[r²SCAN+rVV10] a rearranged form of bare monoclinic ZrO2(001), after adsorbing 0.9 HBr per nm², 1.07 nm² cell: mean Bader charge (added H bonded to 1 O) = 0.60 e, mean H-O bond length (added H bonded to 1 O) = 0.962 Å
[r²SCAN+rVV10] initially bare NbN(100) with 2.6 N per 100 Å² replaced by O, lateral cell area of 0.78 nm² (remark: a rebuilt layer, which a real surface needn't reach): mean Bader charge (added O bonded to 1 Nb) = -0.95 e, mean O-Nb bond length (added O bonded to 1 Nb) = 1.714 Å